r2SCAN run on BaSr9Be4Ti2N12 in P4/nmm, species: H2O finished: energy release (−ΔE) on reactive uptake of H2O = 4.56 eV per molecule, first-step gravimetric H2O capacity = 2.1 %
r²SCAN+rVV10 run on Nb4 O11 Tl2 in C2, species: H2O finished: energy release (−ΔE) on reactive uptake of H2O = 0.71 eV per molecule, first-step gravimetric H2O capacity = 0.00 %